{"compound": "elementary step CCHCHCHCHC* + * → CCHCHCCHC* + H* on Ru(0001)", "method": "harmonic transition-state theory on r2SCAN+rVV10//rev-vdW-DF2", "remark": "the same calculation in rev-vdW-DF2 missed its lab check on barriers", "log10 of the forward rate constant in s⁻¹ (200 °C)": 9.5, "log10 of the forward rate constant in s⁻¹ (300 °C)": 10.2, "log10 of the forward rate constant in s⁻¹ (400 °C)": 10.7, "log10 of the backward rate constant in s⁻¹ (300 °C, per site at unit coverages)": 6.0}
{"compound": "*CH2CN + *O → *CHCN + *OH on Mo(110)", "method": "harmonic transition-state theory on r2SCAN+rVV10//rev-vdW-DF2", "remark": "the same calculation in rev-vdW-DF2 missed its lab check on barriers", "log10 of the forward rate constant in s⁻¹ (200 °C, per site at unit coverages)": -4.0, "log10 of the forward rate constant in s⁻¹ (300 °C, per site at unit coverages)": -1.0, "log10 of the forward rate constant in s⁻¹ (400 °C, per site at unit coverages)": 1.1, "log10 of the backward rate constant in s⁻¹ (300 °C, per site at unit coverages)": 5.7}